Simulation summary

formula; symmetry; method; alloy formation enthalpy from the P2/m parent compounds Sr4AsSbBr2 and Ba4AsSbBr2 [meV/atom]
Sr3BaAsSbBr2; Pm, #6; DFT-HSE06; 0.093